Calculated properties

LDA gives ScAg₂Zn (Cmcm, no. 63) a density of states within about 0.2 eV of the Fermi energy of 0.609 states/eV per atom.
HSE predicts that FePtPd₆Ni₈ (Cmmm, no. 65) has a calculated bandgap of 0.0 eV.
r2SCANh gives As substituting for N (6-fold site) in Sr2BN2F (Pnma) (1 in 16) a calculated widest DOS gap near the Fermi level EF of 3.382 eV and a calculated electronic gap between occupied and empty levels of 3.382 eV.
r2SCAN+rVV10 gives the point defect Pd_Ag in AgAl₄ (I4/mmm, no. 139) (1 of 5 replaced) (remark: doubtful) a density of states within about 0.4 eV of the Fermi energy of 0.300 states/eV per atom.